## VS2 [P63mc]
r2SCAN+rVV10 results
interband ε2 at 0.5 eV: 29
interband ε2 at 0.75 eV: 24
interband ε2 at 1 eV: 28
interband ε2 at 1.25 eV: 20
interband ε2 at 1.5 eV: 10
interband ε2 at 2 eV: 16

## rhombohedral Y3ScIr8 [R3m]
r2SCAN meta-GGA results
interband ε2 at 3 eV: 13
interband ε2 at 5 eV: 7.3

## tetragonal YSc2Al9 [P4/mmm]
r2SCAN meta-GGA results
interband ε2 at 3 eV: 20
interband ε2 at 5 eV: 11

## monoclinic PdAu2Sn2 [C2/c]
r2SCAN meta-GGA results
interband ε2 at 0.5 eV: 105
interband ε2 at 0.75 eV: 75
interband ε2 at 1 eV: 54
interband ε2 at 1.25 eV: 41
interband ε2 at 1.5 eV: 36
interband ε2 at 2 eV: 24